According to r2SCAN+rVV10, a surface O atom (bonded to 2 Ti, and to Si of the adsorbate; 1.1 Å below the adsorbate-free surface's top heavy atom) beside intact adsorbed SiF4 on hydroxylated anatase TiO2(001) slab with 4.7 terminally bound OH per nm² of surface (θ = 0.78 nm⁻²) (remark: the real surface's full reconstruction is left out) has a smallest bonded O–Ti distance of 1.97 angstrom, a length of the longest oxygen–titanium bond of 2.06 angstrom and an interatomic distance of the O-Si bond (substrate to adsorbate) of 1.66 angstrom.